{"compound": "Zn2SeTe", "space_group": "P3m1", "system": "+1.5% biaxial strain in the (11-20) plane, other dimensions held", "method": "Stillinger-Weber (force field)", "strain energy [meV per atom]": 5.940, "average in-plane normal stress (+ tensile, − compressive) [GPa]": 2.395}
{"compound": "TiVSi4", "space_group": "Amm2", "system": "+1.5% uniaxial strain parallel to [001]", "method": "PET-OMat-S (machine-learned potential)", "strain energy [meV per atom]": 1.611, "longitudinal stress in uniaxial tension (+) or compression (−) [GPa]": 2.449}
{"compound": "Ge5SiN8", "space_group": "Pm", "system": "+2% biaxial strain in the (100) plane", "method": "PET-OMAD-S (machine-learned potential)", "strain energy [meV per atom]": 10.16, "average in-plane normal stress (+ tensile, − compressive) [GPa]": 6.628}
{"compound": "Ti3Al5", "space_group": "Pmmm", "system": "(010)-plane biaxial strain: +3%, cell clamped out of plane", "method": "EAM (force field)", "strain energy [meV per atom]": 11.27, "average in-plane normal stress (+ tensile, − compressive) [GPa]": 3.112}
{"compound": "Nb3Mn8Al", "space_group": "P3m1", "system": "-3% isotropic strain within the (0001) plane", "method": "PET-OMat-S (machine-learned potential)", "strain energy [meV per atom]": 23.48, "average in-plane normal stress (+ tensile, − compressive) [GPa]": -10.34}
{"compound": "SrCd2As2", "space_group": "P-3m1", "system": "+2.4% biaxial strain in the (0001) plane, other dimensions held", "method": "PET-MAD-S 1.6 (machine-learned potential)", "strain energy [meV per atom]": 11.06, "average in-plane normal stress (+ tensile, − compressive) [GPa]": 2.708}
{"compound": "MoB4", "space_group": "Immm", "system": "+2% biaxial strain in the (001) plane", "method": "PET-MAD-S 1.6 (machine-learned potential)", "strain energy [meV per atom]": 12.59, "average in-plane normal stress (+ tensile, − compressive) [GPa]": 11.47}
{"compound": "Y2Sc3N5", "space_group": "C2/m", "system": "+1.2% shear strain between [001] and [010]", "method": "GGA-PBE", "strain energy [meV per atom]": 0.757, "shear stress τ [GPa]": 1.574}
{"compound": "WMoS3Se", "space_group": "P3m1", "system": "-1.6% isotropic strain within the (0001) plane", "method": "rev-vdW-DF2", "strain energy [meV per atom]": 8.302, "average in-plane normal stress (+ tensile, − compressive) [GPa]": -4.613}
{"compound": "MgZn3O4", "space_group": "P3m1", "system": "-3.6% isotropic strain within the (11-20) plane", "method": "MACE-MPA-0 (machine-learned potential)", "strain energy [meV per atom]": 16.14, "average in-plane normal stress (+ tensile, − compressive) [GPa]": -5.424}
{"compound": "In2GaAlO6", "space_group": "R3", "system": "+1.5% isotropic strain within the (11-20) plane", "method": "GGA-PBEsol", "strain energy [meV per atom]": 4.219, "average in-plane normal stress (+ tensile, − compressive) [GPa]": 4.315}
{"compound": "Fe7PtPd6", "space_group": "P4/mmm", "system": "+1.5% isotropic strain within the (001) plane", "method": "SevenNet-l3i5 (machine-learned potential)", "strain energy [meV per atom]": 2.531, "average in-plane normal stress (+ tensile, − compressive) [GPa]": 1.914}
{"compound": "Sn3Si3N8", "space_group": "Pm", "system": "-1.2% isotropic strain within the (010) plane", "method": "PET-OMat-S (machine-learned potential)", "strain energy [meV per atom]": 3.434, "average in-plane normal stress (+ tensile, − compressive) [GPa]": -3.622}
{"compound": "hexagonal LaCl3", "system": "-1.6% isotropic strain within the (0001) plane", "method": "GGA-PBE", "strain energy [meV per atom]": 1.980, "average in-plane normal stress (+ tensile, − compressive) [GPa]": -0.637}
{"compound": "Nb4AsP3", "space_group": "C2", "system": "+2.4% uniaxial strain parallel to [010]", "method": "GGA-PBE", "strain energy [meV per atom]": 5.213, "longitudinal stress in uniaxial tension (+) or compression (−) [GPa]": 4.275}
{"compound": "MgSn3Zn2O6", "space_group": "Pm", "system": "-1.5% biaxial strain in the (001) plane, other dimensions held", "method": "PBE+D3(BJ)", "strain energy [meV per atom]": 3.147, "average in-plane normal stress (+ tensile, − compressive) [GPa]": -1.978}
{"compound": "Na3BrI2", "space_group": "P-3m1", "system": "+3% biaxial strain in the (0001) plane, other dimensions held", "method": "PET-OMAD-S (machine-learned potential)", "strain energy [meV per atom]": 6.168, "average in-plane normal stress (+ tensile, − compressive) [GPa]": 1.016}
{"compound": "Cu2GaAlO4", "space_group": "P-3m1", "system": "-1% isotropic strain within the (0001) plane", "method": "MACE-MPA-0+D3(BJ) (machine-learned potential)", "strain energy [meV per atom]": 2.013, "average in-plane normal stress (+ tensile, − compressive) [GPa]": -3.123}
{"compound": "CoNiGeSi", "space_group": "P2_1/m", "system": "+2.25% uniaxial strain parallel to [001]", "method": "MACE-MPA-0 (machine-learned potential)", "strain energy [meV per atom]": 2.435, "longitudinal stress in uniaxial tension (+) or compression (−) [GPa]": 2.852}
{"compound": "Ti2ZrNbGe2Si6", "space_group": "C222", "system": "(010)-plane biaxial strain: +1.6%, cell clamped out of plane", "method": "GGA-PBEsol", "remark": "doubtful", "strain energy [meV per atom]": 7.686}
{"compound": "hexagonal BN", "system": "+0.75% isotropic strain within the (0001) plane", "method": "DFT-LDA", "strain energy [meV per atom]": 3.290, "average in-plane normal stress (+ tensile, − compressive) [GPa]": 8.306}
{"compound": "Ga7AlAs8", "space_group": "Cm", "system": "+2% isotropic strain within the (100) plane", "method": "GFN1-xTB (tight binding)", "strain energy [meV per atom]": 6.495, "average in-plane normal stress (+ tensile, − compressive) [GPa]": 2.173}
{"compound": "Nb3MoS7Se", "space_group": "P3m1", "system": "+1.5% biaxial strain in the (0001) plane, other dimensions held", "method": "PBE+D3(BJ)", "strain energy [meV per atom]": 5.707, "average in-plane normal stress (+ tensile, − compressive) [GPa]": 3.494}
{"compound": "AlAs", "system": "(001)-plane biaxial strain: +1%, cell clamped out of plane", "method": "CHGNet 0.3.0 (machine-learned potential)", "strain energy [meV per atom]": 1.845, "average in-plane normal stress (+ tensile, − compressive) [GPa]": 1.300}